Calculated properties

We ran rev-vdW-DF2 on Ba2O (P4/nmm) and found that its isolated-layer ionization energy IE (work function if metallic) is 2.19 eV, its work function difference ΔΦ between the two faces of a free-standing layer is 0.00 eV, its calculated band gap increase from bulk to freestanding monolayer is 0.00 eV, its net magnetic moment per unit area of a freestanding monolayer is 0 μB per nm² and its E_exfol is 29.5 meV Å⁻².
When TaNi2Te2 (Pnma) is calculated with r²SCAN+rVV10, the isolated-layer ionization energy IE (work function if metallic) is 4.47 eV, the work function difference ΔΦ between the two faces of a free-standing layer is 0.00 eV, the calculated band gap increase from bulk to freestanding monolayer is 0.00 eV, the net magnetic moment per unit area of a freestanding monolayer is 0 μB per nm² and the E_exfol is 22.5 meV Å⁻².